DFT results

According to r²SCAN, Sb-doped SiGe (F-43m, 8.7×10²⁰ cm⁻³, 3.7% of Si sites substituted) (ordered alloy, periodic array of neutral dopants, at the undoped r2SCAN lattice, site symmetry -43m) (remark: not checked against measurements) has a mean nearest-neighbor distance of Sb of 2.603 Å, a displacement of Sb from the lattice site of 0.00 Å and a mean nearest-neighbor distance of the replaced atom in the undoped host of 2.402 Å.
According to r²SCAN, crystalline InGaZnO4 (R3m) containing 4.9×10²⁰ cm⁻³ of substitutional Sb on 4% of the Ga positions (crystal with Ga and Zn in separate layers, periodic array of neutral dopants, at the undoped r2SCAN lattice, site symmetry 3m) (remark: not checked against measurements) has a mean nearest-neighbor distance of Sb of 2.112 Å, a shortest nearest-neighbor distance of Sb of 2.098 Å, a longest nearest-neighbor distance of Sb of 2.143 Å, a displacement of Sb from the lattice site of 0.04 Å and a mean nearest-neighbor distance of the replaced atom in the undoped host of 1.932 Å.
According to r²SCAN, Sb-doped SiGe (F-43m, 3.7×10²⁰ cm⁻³, 1.56% of Ge sites substituted) (ordered alloy, periodic array of neutral dopants, at the undoped r2SCAN lattice, site symmetry -43m) (remark: not checked against measurements) has a mean nearest-neighbor distance of Sb of 2.571 Å, a displacement of Sb from the lattice site of 0.00 Å and a mean nearest-neighbor distance of the replaced atom in the undoped host of 2.402 Å.